a-InGaZnO4 (cooling rate 3 K/ps), Ga atom (neighbours O at 1.86, 1.86, 2.10 and 2.12 Å; H at 1.61 Å; nearest metal Zn at 3.09 Å; 1.5 Å from the defect) at an O vacancy holding one H (charge +1; as H on metal; the missing O was bonded to 1 In and 2 Ga; nearest metals Ga at 1.5 Å, Ga at 2.0 Å, In at 2.5 Å, In at 3.2 Å and Ga at 3.6 Å) / HSE06 on r2SCAN geometries (remark: such values missed their lab check; a learned potential made the glass; includes a lasting rearrangement of the glass) / quadrupole coupling C_Q of ⁷¹Ga: 19.3 MHz / field-gradient asymmetry η: 0.45